DFT results

AlAg2Sc3 (P-3m1) by HSE06 (remark: doubtful: it includes the strain energy of another functional's geometry) → formation energy -0.37 eV/atom
Mo2V (I4/mmm) by rev-vdW-DF2 → density of states within about 0.2 eV of the Fermi level 0.553 states/eV per atom, mean Fermi velocity 6.635 10⁵ m/s
GaNH2 (R3m) by PBEsol+D3 → calculated smallest direct gap 3.595 eV
Au2GeSSe2 (Cmc21) by PET-OMat-S (machine-learned potential) (remark: doubtful: it relaxed to a cell whose proportions differ from the given one's by over 8%) → bulk modulus 7 GPa
RhNaCs2I4Br2 (C2/m), on the lattice of Rb2NaRhI4Br2 by MGGAC → calculated band gap 1.96 eV
Mg2PSb3 (Cmc21) by rev-vdW-DF2 → volume 31.4 Å³/atom
InNi2Zn (Pmm2), on the lattice of ZnPt2In by r²SCAN (remark: without LO-TO splitting) → highest zone-center phonon frequency 155 cm-1
BaNa2Y (P4/mmm) by r²SCAN → resistivity times mean free path, ρλ (along c) 31.14 10⁻¹⁶ Ω m²
RbCrS2 (R3m) by HLE16 → net magnetic moment 0.75 μB/atom
Zn2Rh4HfSi (P4/mmm) by PBEsol+DMFT → largest lasting moment of a d shell in the paramagnet 0.027 μB, largest instantaneous moment of a d shell 1.137 μB, mass enhancement of the quasiparticles 1.059
La2Pd2PBiO2 (P4mm), at 5 GPa by PBEsol → lowest optical phonon at the zone centre (negative if imaginary) 54.31 cm⁻¹
Y3NO3 (R-3m) by optB86b-vdW → calculated band gap 2.14 eV
PbCoCu2O4 (P4/mmm) by CHGNet 0.3.0 (machine-learned potential) → lowest optical phonon at the zone centre (negative if imaginary) -336.7 cm⁻¹
Al3CoRu2 (P4/mmm) by r²SCAN (remark: without LO-TO splitting) → highest zone-center phonon frequency 392 cm-1
Si4GeSn3 (Cmm2), +4.5% biaxial strain in the (001) plane, other dimensions held by WC+SOC → density of states within about 0.2 eV of the Fermi level 0.053 states/eV per atom
Sn4CdTe5 (I4/m) by HSE06 (remark: without LO-TO splitting) → highest zone-center phonon frequency 108 cm-1